DFT results

rev-vdW-DF2 gives an adlayer of atomic F on Si-terminated TiSi(210) (axes b < c < a) (0.97 nm² cell) (remark: not checked against measurements) an average formation energy per adsorbate with respect to F2 gas, 1.0 adsorbates/nm² of -4.17 eV and an average formation energy per adsorbate with respect to F2 gas, 4.1 adsorbates/nm² of -4.09 eV. transition-state theory on ωB97M-V//r2SCAN+rVV10 predicts that the reaction Mo(CO)6 → MoC6O6(NH2)* (in which the surface's Si-N bond parts, with what it took from the surface in brackets) at a full inhibitor layer of HCOOH (bound by HCOOH + NH2* → CHO2* + NH3; 4.3 per nm²) on NH2/NH-terminated amorphous Si3N4 (4.3 NH2/nm², 4.3 NH/nm²) (1.16 nm² surface unit cell, gas-phase pressure of 10 Pa) (remark: not checked against measurements; its edge-sharing tetrahedra may be unusually reactive; one patch of a glass that a learned potential made; the slab has a lower form; with estimated vibrations) has a common logarithm of the forward reaction rate coefficient (per second, from the adsorbed state) at 250 °C of -4.7. r2SCAN+rVV10 gives the etch step ClF3(g) → Cl (on 3 W) + 3 F (each on 3 W) (ClF3 breaking its Cl-F bond) on bare WC(0001), ending in W (0.88 nm² supercell) (remark: not checked against measurements) a reaction energy relative to the separated reactants of -13.71 eV. ωB97M-V/SMD//B3LYP-D4 gives the hydrolytic splitting of the BF2-OSi(OH)3 cluster (borosilicate glass model) at its B-O linkage by H3O⁺ in acidic aqueous solution (3 added explicit waters, c(etchant) = 1 mol/L, along the associative path) (remark: this method missed its lab check; probably too high, as the hydronium must stay beside the bond) an electronic energy of the reactant complex relative to the isolated reactants of -37.9 kJ/mol, a ΔE_el(separated reactants → TS1, B–O formation + H transfer) of -30.6 kJ/mol, an E_el(INT1, adduct) − E_el(separated reactants) of -83.9 kJ/mol, an electronic energy change from the isolated reactants to transition state 2 (hydrogen transfer) of -57.7 kJ/mol, an E_el(INT2, adduct) − E_el(separated reactants) of -60.1 kJ/mol and a relative electronic energy of the product complex (separated reactants set to zero) of -74.3 kJ/mol.